First-principles data

crystal & space group & system & functional & remark & result \\
\hline
tetragonal Ta$_{4}$N$_{3}$ & No. 139 & interstitial Mg atom, rock-salt (B1) derivative with ordered vacancies & r²SCAN & not checked against measurements; the ideal crystal is unstable in this method & dissolution energy of Mg, referenced to bulk Mg 7.95 eV \\
lone Mg ad-atom on Fe(100) & - & - & RPBE & the same calculation in r2SCAN+rVV10 missed its lab check on metal adatoms & adsorption energy relative to the free atom (negative = bound) -1.240 eV \\